{"compound": "AbbA CbbC In2SSe homobilayer of GaSe-type layers, sequence Se-In-In-S / S-In-In-Se from the bottom up", "system": "stacking written from the bottom layer up, anion sites capitalized", "method": "rev-vdW-DF2", "remark": "not checked against measurements; sensitive to the choice of valence shells", "total energy relative to AbbA BaaB stacking [meV per unit cell]": -4.49, "interlayer distance between facing atomic planes [Å]": 2.838}
{"compound": "bilayer of GaSe-type In2SSe (S-In-In-Se from the bottom) on InSe midway between AbbA BaaB and AbbA CbbC stacking", "system": "atomic planes listed from the bottom, A/B/C for anions, layers strained to share one in-plane unit cell", "method": "LDA", "remark": "not checked against measurements", "total energy relative to AbbA BaaB stacking [meV per unit cell]": 18.42, "interlayer distance between facing atomic planes [Å]": 2.990, "potential step (top vacuum minus bottom vacuum) [mV]": 149.3}